GLLB-SC run on Sr2SbBr (space group I41/amd) finished: hole effective mass (harmonic mean over directions) = 0.593 m₀
rVV10 run on MgMoO4 (space group C2/c) (remark: doubtful) finished: hole effective mass (harmonic mean over directions) = 1.450 m₀
LAK run on Sr3TaN3 (space group Cmcm) (remark: doubtful) finished: hole effective mass (harmonic mean over directions) = 1.249 m₀
vdW-DF-C09 run on In6TaVO8 (space group Pmm2) finished: hole effective mass (harmonic mean over directions) = 0.507 m₀
PBEsol run on PbCdSn2SeS3 (space group Cm) (remark: doubtful: the gap is so narrow that the bands may be inverted) finished: hole effective mass (harmonic mean over directions) = 0.202 m₀
r2SCAN run on CdZn4S2Te3 (space group Cm) (remark: doubtful) finished: hole effective mass (harmonic mean over directions) = 0.267 m₀
r2SCAN run on Na4C4PN3 (space group Fmm2) (remark: doubtful) finished: hole effective mass (harmonic mean over directions) = 3.793 m₀
PBEsol run on MgPb6S7 (space group C2/m) finished: hole effective mass (harmonic mean over directions) = 0.258 m₀, arithmetic mean of the Voigt and Reuss shear moduli = 30.36 GPa, Hill-averaged Young's modulus = 77.43 GPa, Poisson's ratio (Voigt–Reuss–Hill average) = 0.275, v_L (polycrystal) = 3.696 km/s
r2SCAN run on Cs2K2CdP2 (space group R-3m) finished: hole effective mass (harmonic mean over directions) = 1.489 m₀, arithmetic mean of the Voigt and Reuss shear moduli = 6.40 GPa, Hill-averaged Young's modulus = 16.89 GPa, C11 = 25.19 GPa, C12 = 9.40 GPa, C13 = 9.47 GPa
PBEsol run on Na4C4P3N (space group Fmm2) (remark: doubtful) finished: hole effective mass (harmonic mean over directions) = 1.542 m₀
PBEsol run on Ag3PO3 (space group R3c) finished: hole effective mass (harmonic mean over directions) = 0.609 m₀
LDA run on RbKC2 (space group Pnma) finished: hole effective mass (harmonic mean over directions) = 1.863 m₀
LDA run on Ga4TeSeS2 (space group Pm) finished: hole effective mass (harmonic mean over directions) = 0.367 m₀
AM05 run on BeMg2SeS2 (space group Cm) finished: hole effective mass (harmonic mean over directions) = 0.652 m₀
LDA run on Li4Al2GaBSe8 (space group C2) finished: hole effective mass (harmonic mean over directions) = 0.489 m₀
rVV10 run on ZrBrCl (space group P21/m), sheet, 2 layers finished: hole effective mass (harmonic mean over directions) = 0.933 m₀